Simulation summary

PET-OMat-S (machine-learned potential) run on Fe3Co8Pd (space group P2/m), +1% biaxial strain in the (010) plane finished: energy relative to the unstrained cell = 1.080 meV/atom, mean in-plane stress, positive in tension = 1.396 GPa
SevenNet-0 (machine-learned potential) run on WMo3C4 (space group Pmm2), +0.8% biaxial strain in the (001) plane finished: energy relative to the unstrained cell = 2.429 meV/atom, mean in-plane stress, positive in tension = 4.551 GPa
Stillinger-Weber (force field) run on Cd6S3SeTe2 (space group P3m1), +1.5% uniaxial strain along [11-20], other dimensions held finished: energy relative to the unstrained cell = 1.650 meV/atom, uniaxial stress, positive in tension = 1.264 GPa
SCAN run on CuAu-ordered In0.5Ga0.5Sb (space group #115), -2% uniaxial strain along [110] finished: energy relative to the unstrained cell = 1.898 meV/atom, uniaxial stress, positive in tension = -0.984 GPa
PET-OMAD-S (machine-learned potential) run on BaPbZr2O6 (space group P4/mmm), -0.5% biaxial strain in the (001) plane finished: energy relative to the unstrained cell = 0.790 meV/atom, mean in-plane stress, positive in tension = -1.778 GPa
Stillinger-Weber (force field) run on 8H-zinc sulphide (space group #186), -1% uniaxial strain along [0001] finished: energy relative to the unstrained cell = 0.412 meV/atom, uniaxial stress, positive in tension = -0.736 GPa
SevenNet-0 (machine-learned potential) run on bismuth(III) sulfide (Bi2S3), free-standing 2D crystal, +3.6% biaxial strain in its plane finished: energy relative to the unstrained cell = 17.00 meV/atom, mean in-plane stress, positive in tension = 2.514 N/m
PET-OMat-S+D3(BJ) (machine-learned potential) run on zirconium tetrabromide (ZrBr4) (space group #13), -1.5% biaxial strain in the (001) plane finished: energy relative to the unstrained cell = 0.966 meV/atom, mean in-plane stress, positive in tension = -0.337 GPa
CHGNet 0.3.0+D3(BJ) (machine-learned potential) run on HfO6SiZr (space group #3), +1.5% uniaxial strain along [010] finished: energy relative to the unstrained cell = 0.483 meV/atom, uniaxial stress, positive in tension = 0.465 GPa
PET-OMAD-S+D3(BJ) (machine-learned potential) run on MoS3SeW (space group #156), -2.25% biaxial strain in the (0001) plane finished: energy relative to the unstrained cell = 16.82 meV/atom, mean in-plane stress, positive in tension = -7.299 GPa
PET-OMAD-S (machine-learned potential) run on CaClNSr (space group #160), +3.6% biaxial strain in the (0001) plane finished: energy relative to the unstrained cell = 19.15 meV/atom, mean in-plane stress, positive in tension = 4.033 GPa
CHGNet 0.3.0 (machine-learned potential) run on NbO4Ti (space group #119), +3.6% biaxial strain in the (001) plane, other dimensions held finished: energy relative to the unstrained cell = 30.72 meV/atom, mean in-plane stress, positive in tension = 9.921 GPa
LDA run on Ga2SiTe (space group #156), -1% biaxial strain in the (0001) plane finished: energy relative to the unstrained cell = 2.383 meV/atom, mean in-plane stress, positive in tension = -1.546 GPa
rigid-ion Morse (force field) run on ordered Sn0.25Si0.75O2 (space group #71), -1.5% biaxial strain in the (010) plane finished: energy relative to the unstrained cell = 6.775 meV/atom, mean in-plane stress, positive in tension = -7.987 GPa
rev-vdW-DF2 run on CGe2Pb (space group #156), -1% biaxial strain in the (0001) plane (remark: doubtful) finished: energy relative to the unstrained cell = 2.414 meV/atom
PET-OMat-S (machine-learned potential) run on GeN4SnZn2 (space group #7), -1.5% biaxial strain in the (010) plane finished: energy relative to the unstrained cell = 5.153 meV/atom, mean in-plane stress, positive in tension = -4.289 GPa